Q: What does hybrid DFT (HSE06) give for a chlorine-on-iodine substitution (ClI) in a sheet of ZrS2I2 (substitution level 1/12)?
A: The E_vac − E_CBM is 4.35 eV.

Task: estimate the DFT-LDA result for the (001) facet of Ge2Si (No. 10) (9.7-Å-thick slab passivated with hydrogen).
Answer: E_vac − E_CBM 3.68 eV

Task: estimate the hybrid DFT (HSE06) result for the (100) facet of Al3In2Sb5 (No. 119) (4.5 Å slab).
Answer: E_vac − E_CBM 3.52 eV

Q: What does rev-vdW-DF2 give for a 2D sheet of Zr3SSe5 (No. 157) (1L)?
A: The E_vac − E_CBM is 5.34 eV.

Q: What does hybrid DFT (HSE06) give for the (100) facet of tetragonal SrCsCl3 (11.6 Å slab)?
A: The E_vac − E_CBM is 1.80 eV.

Q: What does vdW-DF-C09 give for the (010) surface of Sr2HfPbO6 (P21/c) (8.8 Å film)?
A: The E_vac − E_CBM is 4.31 eV.

Q: What does TASK give for the (11-20) facet of GaSrSiH (No. 156) (4.2 Å slab)?
A: The E_vac − E_CBM is 2.60 eV.

Task: estimate the PBEsol+D3(BJ) result for a 2D sheet of As2SSe2 (No. 166) (number of layers: 2).
Answer: E_vac − E_CBM 4.54 eV

Q: What does TASK give for a (0001) thin film of NiBa2F6 (ca. 9 Å thick, in the ordered crystal's own setting, outermost Ba sites occupied by Pb)?
A: The E_vac − E_CBM is 2.41 eV.

Task: estimate the hybrid DFT (HSE06) result for the (010) facet of AlGaS3 (No. 62) (5.3 Å slab).
Answer: E_vac − E_CBM 3.83 eV

Q: What does DFT-LDA give for the (010) surface of SnGe4C (Cm) (7.6 Å film)?
A: The E_vac − E_CBM is 4.45 eV.

Task: estimate the DFT (PBEsol) result for the (001) surface of K2MoO2S2 (C2/c) (4.1 Å film).
Answer: E_vac − E_CBM 3.11 eV

Task: estimate the r2SCAN+D3(BJ) result for a 2D sheet of InGeS3 (No. 162) (number of layers: 2).
Answer: E_vac − E_CBM 4.62 eV

Q: What does HSE12 give for the (110) facet of thortveitite-type Co2P2O7 (10.0 Å slab)?
A: The E_vac − E_CBM is 2.71 eV.

Q: What does BEEF-vdW give for a 2D sheet of In3BiSb2Te9 (No. 8) (number of layers: 2) (remark: doubtful)?
A: The E_vac − E_CBM is 5.13 eV.

Task: estimate the hybrid DFT (HSE06) result for the (100) surface of Ba2MgS2I2 (I4/mmm) (5.0 Å film).
Answer: E_vac − E_CBM 2.37 eV